First-principles data

tetragonal Ba3Mg2As2F4 (I4/mmm) | r2SCAN meta-GGA | magnetic moment 0.00 μB per atom
Li5V4N8 (P1) | GGA-PBEsol | magnetic moment 0.00 μB per atom
hexagonal AgNbS2 (P6_3/mmc) | r²SCAN+rVV10 | magnetic moment 0.00 μB per atom
tetragonal Ta4O (I4/mmm) | GGA-PBEsol | magnetic moment 0.00 μB per atom
orthorhombic hafnium pentatelluride (HfTe5) (Cmcm) | r²SCAN+D4 | magnetic moment 0.00 μB per atom
monoclinic Cd2As3P (C2) | r²SCAN+rVV10 | magnetic moment 0.00 μB per atom
orthorhombic Li2RhH3 (Cmmm) | r2SCAN meta-GGA | magnetic moment 0.00 μB per atom
tetragonal Li2BeSnTe4 (I-4) | r²SCAN+rVV10 | magnetic moment 0.00 μB per atom
tetragonal LaSb9As (P4/nmm) | r²SCAN+rVV10 | magnetic moment 0.00 μB per atom
monoclinic silicon(IV) oxide (SiO2) (Cc) | GGA-PBEsol | magnetic moment 0.00 μB per atom
tetragonal KNaSi2 (I4_1/acd) | r2SCAN meta-GGA | magnetic moment 0.00 μB per atom
monoclinic NaPO2F2 (C2/c) | r²SCAN+rVV10 | magnetic moment 0.00 μB per atom
AlS (R3m) | HSE06+D3 | magnetic moment 0.00 μB per atom
cubic rubidium auride (RbAu) (Fm-3m) | r²SCANh | magnetic moment 0.00 μB per atom
orthorhombic Bi8Ni8O23 (Pmc2_1) | r²SCAN+U | magnetic moment 0.00 μB per atom
orthorhombic Sr9Cd4Bi8Te (Pbam) | r²SCAN+rVV10 | magnetic moment 0.00 μB per atom